CaPdZn11 in C2/m / r2SCAN meta-GGA / first-neighbor distance r(Pd–Zn): 2.56 Å / first-neighbor distance r(Zn–Zn): 2.56 Å / first-neighbor distance r(Ca–Zn): 3.14 Å
alpha-EuB3O6 / r2SCAN meta-GGA / formation energy from the elements: -2.79 eV per atom
Mg11In9Ga4 in Cmmm / r2SCAN meta-GGA / first-neighbor distance r(Mg–Ga): 2.84 Å / first-neighbor distance r(In–Ga): 3.02 Å / first-neighbor distance r(Mg–In): 3.08 Å
Nb14RuIr in Cmmm / r2SCAN meta-GGA / L* (CIELAB colour): 84 / a* value: 0.00 / CIE 1976 b* coordinate: 5 / chroma in the CIE L*a*b* colour space: 5
TbB2 in P6/mmm / r2SCAN meta-GGA / ε″ (interband, 0.5 eV): 0.02 / ε″ (interband, 0.75 eV): 0.20 / ε″ (interband, 1 eV): 0.84 / ε″ (interband, 1.25 eV): 3.4 / ε″ (interband, 1.5 eV): 6.5 / ε″ (interband, 2 eV): 7.1
YSc2SnC in P4/mmm / r2SCAN meta-GGA / Fermi-level DOS projected onto Y 4d orbitals (per eV per Y atom): 0.61 / Fermi-level DOS projected onto Sc 3d orbitals (per eV per Sc atom): 0.84 / Fermi-level DOS projected onto Sn 5s orbitals (per eV per Sn atom): 0.003 / Fermi-level DOS projected onto Sn 5p orbitals (per eV per Sn atom): 0.013 / Fermi-level DOS projected onto C 2p orbitals (per eV per C atom): 0.034
Bi2MgO5 in P21/c / r2SCAN meta-GGA / 46 component of the elastic stiffness tensor in Voigt notation: 14.1 GPa
tetragonal SrZrO3 in I4/mcm / HSE06 hybrid DFT / theoretical energy gap: 5.22 eV
SrNiSi3 in I4mm / r2SCAN meta-GGA / Fermi-level DOS projected onto Sr 4d orbitals (per eV per Sr atom): 0.15 / Fermi-level DOS projected onto Ni 3d orbitals (per eV per Ni atom): 0.32 / Fermi-level DOS projected onto Si 3p orbitals (per eV per Si atom): 0.26
Sc8Ge3SiTe4 in R-3m / r2SCAN meta-GGA / reflectivity at 450 nm: 40 % / reflectivity at 550 nm: 39 % / reflectivity at 633 nm: 44 % / reflectivity at 650 nm: 45 %
Co2NiIr in I-4m2 / r2SCAN meta-GGA / reflectivity at 450 nm: 63 % / reflectivity at 550 nm: 63 % / reflectivity at 633 nm: 64 % / reflectivity at 650 nm: 65 %
Zr3Au2Ga4 in C2/m / r2SCAN meta-GGA / average interband contribution to Im(ε) in the 800–2500 nm range: 29
Ir3Te4Se2 in C2/m / r2SCAN meta-GGA / Ir 5d orbital occupancy per atom: 7.9 / Ir 5d-band center vs. EF (occupied states): -3.25 eV / Te 5s orbital occupancy per atom: 1.8 / Te 5s-band center vs. EF (occupied states): -12.05 eV / Te 5p orbital occupancy per atom: 4.0 / Te 5p-band center vs. EF (occupied states): -3.94 eV
Hf4VBi2 in I4/mcm / r2SCAN meta-GGA / density of states at the Fermi energy including spin-orbit interaction: 0.71 per eV per atom
C5H3BrO2 in P21/c / r2SCAN+rVV10 / density of states effective mass for electrons: 5.6 m0 / CB effective density of states at 300 K: 3.3e+20 cm⁻³ / ΔE to next CB: 0.00 eV / hole mass: 6.0 m0 / hole density-of-states effective mass: 5.6 m0 / Nv at 300 K: 3.3e+20 cm⁻³
C19H15BrO3 in P-1 / r2SCAN+rVV10 / first-neighbor distance r(C–H): 1.08 Å / first-neighbor distance r(C–O): 1.21 Å / first-neighbor distance r(C–C): 1.34 Å / first-neighbor distance r(C–Br): 1.90 Å
KSr2NpO5 in Immm / r2SCAN shifted to the HSE06 gap / na(589 nm): 1.83 / b-axis refractive index at 589 nm: 1.83 / refractive index along the c axis at 589 nm: 1.91
SrMg2AuSi in I4mm / r2SCAN meta-GGA / average interband contribution to Im(ε) in the 800–2500 nm range: 11
Mg5ZnSn in P4/mmm / r2SCAN meta-GGA / L* (CIELAB colour): 88 / a* value: 0.00 / CIE 1976 b* coordinate: -3 / chroma in the CIE L*a*b* colour space: 3
Sb2O2(CO3) in Cm / r2SCAN+rVV10 / electron effective mass m*: 0.66 m0
Mn3SnO8 in P63mc / r2SCAN+U shifted to the HSE06 gap / refractive index in the long-wavelength limit: 2.34 / high-frequency dielectric constant: 5.48 / optical constant n at 589 nm: 2.46 / zero-frequency electronic birefringence Δn(0): 0.175 / Δn at 589 nm: 0.203 / V-number: 14
CaCu2GaS4 in I-42m / r2SCAN meta-GGA / density of states at the Fermi level: 0.31 per eV per atom
Sc4Pd3Ga in R-3m / r2SCAN meta-GGA / L* (CIELAB colour): 69 / a* value: 6 / CIE 1976 b* coordinate: 14 / chroma in the CIE L*a*b* colour space: 15
CrTiTaO6 in P-31c / HSE06 hybrid DFT / theoretical lowest direct bandgap: 3.53 eV / bandgap calculated with spin–orbit coupling (SOC): 3.46 eV
NaHS4 in P-1 / r2SCAN+rVV10 / first-neighbor distance r(H–S): 1.35 Å / first-neighbor distance r(S–S): 1.97 Å / first-neighbor distance r(Na–S): 2.79 Å
YCoAg in Cmcm / r2SCAN meta-GGA / resistivity–mean free path product along the worst axis: 25.2 ×10⁻¹⁶ Ω m²
NaTl2Ni2F7 in I4/mmm / r2SCAN+U / net magnetization: 0.00 Bohr magnetons per atom
Ca2ZrMoO6 in P-1 / r2SCAN+U / 45 component of the elastic stiffness tensor in Voigt notation: 3.3 GPa / 46 component of the elastic stiffness tensor in Voigt notation: -4.9 GPa / 56 component of the elastic stiffness tensor in Voigt notation: 5.7 GPa
Ag4Zn in I4/mmm / r2SCAN meta-GGA / density of states at the Fermi level: 0.26 per eV per atom
CaB4O6F2 in P-1 / r2SCAN shifted to the HSE06 gap / direct absorption onset at α = 1 μm⁻¹: 8.53 eV / theoretical absorption onset energy minus bandgap: 0.81 eV / direct absorption onset at α = 10 μm⁻¹: 9.09 eV / direct optical absorption coefficient α at λ = 589 nm: 0.00 per μm / ideal solar cell efficiency for a 0.5 μm thick absorber with direct absorption only: 0.0 %
Zr3CBi in Cmcm / r2SCAN meta-GGA (remark: metallic, and in good metals electrons carry most of the heat) / B/G: 1.93 / longitudinal elastic wave velocity (vl): 5.01 km s⁻¹ / transverse speed of sound: 2.77 km s⁻¹ / mean sound speed: 3.09 km s⁻¹ / Debye temperature: 342 K / minimum lattice thermal conductivity: 0.81 W/mK
Mg3Ru2Ga3 in P-62m / r2SCAN meta-GGA / L* (CIELAB colour): 76 / a* value: 2 / CIE 1976 b* coordinate: 6 / chroma in the CIE L*a*b* colour space: 6